{"formula": "Fe2YGe2", "sg": "I4/mmm, #139", "xc": "SevenNet-0 (machine-learned potential)", "volume [Å³/atom]": 16.2}
{"formula": "Al2La8Ge(010) slab", "sg": "C2/m, #12", "case": "7.8 Å thick film", "xc": "DFT (r2SCAN)", "surface energy [J/m2]": 0.84}
{"formula": "TiCuSb", "sg": "I4/mmm", "case": "(001) surface, 13.4 Å film", "xc": "DFT-PBEsol", "work function [eV]": 3.73}
{"formula": "YScPd4Sn2", "sg": "R-3m", "case": "(11-20) surface, 4.6 Å film", "xc": "DFT (r2SCAN)", "surface energy [J/m2]": 1.10}
{"formula": "YAlN2", "sg": "Pna21", "case": "(100) surface, 11.9 Å film", "xc": "DFT (r2SCAN)", "surface energy [J/m2]": 1.51}
{"formula": "NpH3", "sg": "P-3m1, #164", "case": "strontium replacing neptunium (Sr(Np)), 1 of 12 replaced", "xc": "optPBE-vdW", "density of states within about 0.4 eV of the Fermi level [states/eV per atom]": 0.801, "spin polarisation near the Fermi level [%]": 10.42, "net spin moment of the cell [μB]": 4.419, "largest spin moment on one atom [μB]": 3.610}
{"formula": "L10 IrNb", "case": "cadmium replacing niobium (Cd(Nb)), 1 of 16 replaced", "xc": "SevenNet-0 (machine-learned potential)", "substitution energy [eV]": 1.00}
{"formula": "Ti2AgAl3", "sg": "Amm2", "xc": "DFT (r2SCAN)", "density of states within about 0.4 eV of the Fermi level [states/eV per atom]": 0.530, "spin polarisation near the Fermi level [%]": -4.64, "largest spin moment on one atom [μB]": 0.574}
{"formula": "U2RbKO6", "sg": "Fm-3m, #225", "case": "neutral missing rubidium atom (v(Rb)), cell size N_atoms = 40", "xc": "PBEsol+SOC", "remark": "doubtful: the moment doesn't fit the electron count, so bands are partly filled on this k-mesh", "net spin moment of the cell [μB]": 5.116, "largest spin moment on one atom [μB]": 0.691, "largest orbital moment on one atom, in size [μB]": 0.872}
{"formula": "V5Ba5O14", "sg": "P-3m1, #164", "case": "lutetium replacing barium (Lu(Ba)) (9-fold site), 1 of 5 replaced", "xc": "MS0", "remark": "doubtful: it includes the strain energy of another functional's geometry", "substitution energy [eV]": 1.57}
{"formula": "Al2SrS4", "sg": "Cccm, #66", "case": "neutral oxygen interstitial (O(i)), 28-atom supercell, referenced to the pure elements", "xc": "PBEsol+D3(BJ)", "remark": "doubtful: it includes the strain energy of another functional's geometry", "defect formation energy [eV]": -1.24}
{"formula": "Ni3CoPd2Ir2Si4", "sg": "Fmm2, #42", "xc": "r2SCAN+rVV10", "volume [Å³/atom]": 12.2}
{"formula": "HfBi2FeO6", "sg": "P21/c, #14", "case": "tin replacing bismuth (Sn(Bi)), 1 of 8 replaced", "xc": "hybrid DFT (HSE06)", "remark": "doubtful: the result may owe much to the strain of another method's geometry", "computed widest gap near the Fermi level [eV]": 0.827, "computed gap between filled and empty levels [eV]": 0.431}
{"formula": "In3P2Sb", "sg": "Cm, #8", "case": "tin replacing indium (Sn(In)) (site 1 of 6), 1 of 18 replaced", "xc": "DFT-PBEsol", "remark": "doubtful", "substitution energy [eV]": 0.68}
{"formula": "alpha-quartz SiO2", "xc": "DFT-PBEsol", "remark": "doubtful: two programs disagree under PBEsol", "Poisson's ratio (Hill average)": 0.038, "measured": "Poisson's ratio = 0.077 (quartz)"}
{"formula": "AlIrSc2", "sg": "Fm-3m, #225", "case": "neutral missing iridium atom (v(Ir)), 32-atom supercell, referenced to the pure elements", "xc": "DFT (r2SCAN)", "defect formation energy [eV]": 3.09}